Computed values

| Formula | Space group | System | Theory | Remark | Result |
|---|---|---|---|---|---|
| NbVMo2B4 | Amm2, No. 38 | - | DFT-PBEsol | - | volume per atom 10.1 A^3/atom |
| Rh8ScSn15 | Imm2 | - | DFT (r2SCAN) | - | length of lattice vector a 9.161 Å; unit-cell parameter b 11.37 Å; length of lattice vector c 9.045 Å |
| Cd2Zn3Se5 | R3m, No. 160 | (11-20) surface plane, d_slab = 4.1 Å | SOGGA | - | calculated min. direct gap 2.186 eV |
| Nb2VWC3 | R3m | (11-20) surface, 4.6 Å film | r2SCAN+SOC | doubtful: it includes the strain energy of another functional's geometry | surface energy per unit area 2.99 J/m² |
| Sc8C3Se4O | R-3m, No. 166 | neutral Sc vacancy (V_Sc) (next to 3 C), 32-atom simulation cell | r2SCAN+SOC | - | N(E) within ~0.4 eV of E_F 0.163 states/eV per atom |
| YbPt3 | Pm-3m, No. 221 | Co substituting for Pt (Co_Pt), 1-in-24 replacement | DFT (r2SCAN) | doubtful: it includes the strain energy of another functional's geometry | substitution energy 1.12 eV |
| Ta3Nb2C2N3 | P3m1, No. 156 | Hf substituting for Ta (Hf_Ta) (site 1 of 3), 1-in-12 replacement | DFT (LDA) | doubtful: it includes the strain energy of another functional's geometry | substitution energy 0.12 eV |
| Ti6CoNi5 | C2/m, No. 12 | - | vdW-DF2 | - | N(E) within ~0.4 eV of E_F 1.065 states/eV per atom |